Crystal  Case  Method  Remark  Result
CH$_{3}$CH(CH$_{3}$)C(CH$_{3}$)CH$_{3}$* → CH$_{3}$C(CH$_{3}$)C(CH$_{3}$)CH$_{3}$* + H* step on ruthenium/silicon-terminated CsCl-type RuSi(110)  -  r²SCAN+rVV10//rev-vdW-DF2  not checked against measurements  reaction energy with each species adsorbed separately -0.01 eV
bare Ru(0001)  reaction Ru(EtCp)2 → Ru(EtCp)* + EtCp* (Ru(EtCp)2 = bis(ethylcyclopentadienyl)ruthenium), 1.01 nm² cell  rev-vdW-DF2//r²SCAN+rVV10  not checked against measurements  reaction energy before product desorption, relative to the separated reactants -3.41 eV